DFT results

Q: What does r2SCAN give for Sc5Au2In4 (space group Pbam)?
A: The indium 5p occupation number per atom is 2.5 and the band center ε_5p − E_F of occupied In states is -2.67 eV.

Q: What does r2SCAN give for CoPtZn2 (space group Fm-3m)?
A: The magnetic moment is 0.00 Bohr magnetons per atom.